{"compound": "lithium silver manganese oxide (LiAgMn₂O₄)", "space_group": "P2/m", "method": "DFT-PBE", "average distance from the Mn site to its 6 nearest neighbors [angstrom]": 2.156}
{"compound": "O'3-NaMnO₂", "method": "DFT-r2SCAN", "remark": "not the ground state", "average distance from the Mn site to its 6 nearest neighbors [angstrom]": 2.090}
{"compound": "MnPtS4", "space_group": "P2/m", "method": "rev-vdW-DF2", "average distance from the Mn site to its 6 nearest neighbors [angstrom]": 2.346}
{"compound": "cobalt manganese oxide (Co₅MnO₁₂)", "space_group": "C2/m", "method": "PBE+D3(BJ)", "average distance from the Mn site to its 6 nearest neighbors [angstrom]": 1.904}